Simulation summary

Formula, Case, Theory, Remark, Segregation energy relative to a substitutional site in bulk CoSi2 (negative = favorable segregation) [eV]
Ru substituted for Co in the [1-10]-tilt Σ9 (221) symmetric grain boundary of fluorite CoSi2, "solute on the Co site 0.4 Å away from the interface plane, boundary area of 1.27 nm² per solute atom", DFT (r2SCAN), not checked against measurements, -0.59
Al on a Si site at the Si-terminated CoSi2(111)/N-terminated wurtzite AlN(000-1) coincidence interface, "on the most open Si position, 1 solute per 1.10 nm², 9:13 surface-cell ratio, 13.9° in-plane rotation, AlN under 0.7% and 0.7% strain", DFT (r2SCAN), "not checked against measurements; an idealized interface, with no sites tried inside the AlN", -0.38
"Mo_Si at the CoSi2(111) (Si-terminated)/TaN(0001) (WC-type, N-terminated) coincidence interface", "solute on an Si site 2.3 Å from the interface, one per 0.86 nm², 7:12 cell match, 10.9° rotation, TaN strain -2.2% and -2.2%", DFT (r2SCAN), "not checked against measurements; an idealized interface, with no sites tried inside the TaN; a lower structure may exist; the clean interface may be only metastable", 0.15
Ni substituting for Co at the coincidence interface of Si-terminated CoSi2(111) with β-Si3N4(0001), "substituting on the most open Co site, one solute atom per 0.49 nm², matched at 4:1 surface cells, rotated by 0°, Si3N4 strained by -1.2% and -1.2%", DFT (r2SCAN), "not checked against measurements; an idealized interface, with no sites tried inside the Si3N4; depends on the coverage, as the cell is narrow", -0.16